Calculations on Si-doped β-Ga2O3 (C2/m, 4.17% of Ga sites substituted, 1.6×10²¹ cm⁻³) (periodic array of neutral dopants, site beside 4 O, at the undoped r2SCAN lattice, site symmetry m, no spin-orbit coupling) with r2SCAN (remark: the same calculation in HSE06 missed its lab check) yield a Drude optical mass parallel to a for the undoped host bands rigidly filled with the same number of conduction electrons of 0.501 m_0, a rigid-band electron optical mass along [010] of the dopant-free host at the same carrier concentration of 0.479 m_0 and an optical (conductivity) effective mass of electrons in the c* direction (undoped host, RBA, same carrier density) of 0.475 m_0.
With LAK on r²SCAN geometries, we obtain for F-doped β-Ga2O3 (C2/m, 5.56% of O sites substituted, 3.2×10²¹ cm⁻³) (periodic array of neutral dopants, site beside 3 Ga (1 of them tetrahedral), at the undoped r2SCAN lattice, site symmetry m, no spin-orbit coupling) (remark: the same calculation in HSE06 missed its lab check; another form is close in energy, and other methods may prefer it) a Drude optical mass parallel to a for the undoped host bands rigidly filled with the same number of conduction electrons of 0.614 m_0, a rigid-band electron optical mass along [010] of the dopant-free host at the same carrier concentration of 0.578 m_0 and an optical (conductivity) effective mass of electrons in the c* direction (undoped host, RBA, same carrier density) of 0.570 m_0.
Calculations on cerium-doped β-Ga2O3 (C2/m) at a doping level of 9.5×10²⁰ cm⁻³ (2.5% of the gallium sites) (periodic array of neutral dopants, site beside 6 O, at the undoped r2SCAN lattice, no spin-orbit coupling) with r2SCAN (remark: the same calculation in HSE06 missed its lab check; dopant states pin the Fermi level, so the carrier count is an estimate) yield a Drude optical mass parallel to a for the undoped host bands rigidly filled with the same number of conduction electrons of 0.345 m_0, a rigid-band electron optical mass along [010] of the dopant-free host at the same carrier concentration of 0.342 m_0 and an optical (conductivity) effective mass of electrons in the c* direction (undoped host, RBA, same carrier density) of 0.331 m_0.
Calculations on Br-doped β-Ga2O3 (C2/m, 5.56% of O sites substituted, 3.2×10²¹ cm⁻³) (periodic array of neutral dopants, site beside 3 Ga (1 of them tetrahedral), at the undoped r2SCAN lattice, no spin-orbit coupling) with HSE06 on r²SCAN geometries (remark: this method missed its lab check; forms that distort the whole host were lower) yield a Drude optical mass parallel to a for the undoped host bands rigidly filled with the same number of conduction electrons of 0.591 m_0, a rigid-band electron optical mass along [010] of the dopant-free host at the same carrier concentration of 0.556 m_0 and an optical (conductivity) effective mass of electrons in the c* direction (undoped host, RBA, same carrier density) of 0.546 m_0.
With TASK on r²SCAN geometries, we obtain for β-Ga2O3 (C2/m) with Ta on 8.33% of the Ga sites (3.2×10²¹ cm⁻³) (periodic array of neutral dopants, site beside 6 O, at the undoped r2SCAN lattice, no spin-orbit coupling) (remark: the same calculation in HSE06 missed its lab check; dopant states pin the Fermi level, so the carrier count is an estimate) a Drude optical mass parallel to a for the undoped host bands rigidly filled with the same number of conduction electrons of 0.488 m_0, a rigid-band electron optical mass along [010] of the dopant-free host at the same carrier concentration of 0.459 m_0 and an optical (conductivity) effective mass of electrons in the c* direction (undoped host, RBA, same carrier density) of 0.455 m_0.
With LAK on r²SCAN geometries, we obtain for Nb-doped β-Ga2O3 (C2/m, 8.33% of Ga sites substituted, 3.2×10²¹ cm⁻³) (periodic array of neutral dopants, site beside 6 O, at the undoped r2SCAN lattice, site symmetry m, no spin-orbit coupling) (remark: the same calculation in HSE06 missed its lab check; dopant states pin the Fermi level, so the carrier count is an estimate) a Drude optical mass parallel to a for the undoped host bands rigidly filled with the same number of conduction electrons of 0.350 m_0, a rigid-band electron optical mass along [010] of the dopant-free host at the same carrier concentration of 0.347 m_0 and an optical (conductivity) effective mass of electrons in the c* direction (undoped host, RBA, same carrier density) of 0.338 m_0.
Calculations on hydrogen-doped β-Ga2O3 (C2/m) at a doping level of 9.5×10²⁰ cm⁻³ (1.67% of the oxygen sites) (periodic array of neutral dopants, site beside 3 Ga (1 of them tetrahedral), at the undoped r2SCAN lattice, site symmetry m, no spin-orbit coupling) with HSE06 on r²SCAN geometries (remark: this method missed its lab check; another form is close in energy, and other methods may prefer it) yield a Drude optical mass parallel to a for the undoped host bands rigidly filled with the same number of conduction electrons of 0.424 m_0, a rigid-band electron optical mass along [010] of the dopant-free host at the same carrier concentration of 0.410 m_0 and an optical (conductivity) effective mass of electrons in the c* direction (undoped host, RBA, same carrier density) of 0.405 m_0.
With r2SCAN, we obtain for fluorine-doped β-Ga2O3 (C2/m) at a doping level of 9.5×10²⁰ cm⁻³ (1.67% of the oxygen sites) (periodic array of neutral dopants, site beside 3 Ga (1 of them tetrahedral), at the undoped r2SCAN lattice, site symmetry m, no spin-orbit coupling) (remark: the same calculation in HSE06 missed its lab check; another form is close in energy, and other methods may prefer it) a Drude optical mass parallel to a for the undoped host bands rigidly filled with the same number of conduction electrons of 0.436 m_0, a rigid-band electron optical mass along [010] of the dopant-free host at the same carrier concentration of 0.424 m_0 and an optical (conductivity) effective mass of electrons in the c* direction (undoped host, RBA, same carrier density) of 0.417 m_0.